Simulation summary

r2SCAN+rVV10 predicts that Sb-site H (HSb) in aluminium antimonide has a nearest-neighbour distance d_NN of H (neighbour: Al), charge +2 of 1.61 Å, a hydrogen displacement from the lattice site in the +2 charge state of 0.89 Å, a nearest-neighbour distance d_NN of H (neighbour: Al), charge 0 of 1.59 Å, a hydrogen displacement from the lattice site in the 0 charge state of 1.17 Å, a nearest-neighbour distance d_NN of H (neighbour: Al), charge -1 of 1.65 Å and a hydrogen displacement from the lattice site in the -1 charge state of 1.29 Å.
DD-RSH-CAM gives N-site H (HN) in GaAl₇N₈ in Cm, monoclinic (an ordered alloy, on the 4b site with 3 Al + 1 Ga neighbours at a mean 1.90 Å) a nearest-neighbour distance d_NN of H (neighbour: Al), charge -2 of 1.73 Å and a hydrogen displacement from the lattice site in the -2 charge state of 1.19 Å.
DD-RSH-CAM gives As-site H (HAs) in In₃AlAs₄ in P4̄3m, cubic (an ordered alloy) a nearest-neighbour distance d_NN of H (neighbour: Al), charge 0 of 1.61 Å and a hydrogen displacement from the lattice site in the 0 charge state of 1.08 Å.
HSE06 gives H on N's site in wurtzite AlN in P63mc a nearest-neighbour distance d_NN of H (neighbour: Al), charge +2 of 2.03 Å, a hydrogen displacement from the lattice site in the +2 charge state of 0.14 Å, a nearest-neighbour distance d_NN of H (neighbour: Al), charge 0 of 1.64 Å, a hydrogen displacement from the lattice site in the 0 charge state of 1.76 Å, a nearest-neighbour distance d_NN of H (neighbour: Al), charge -1 of 1.71 Å and a hydrogen displacement from the lattice site in the -1 charge state of 1.39 Å.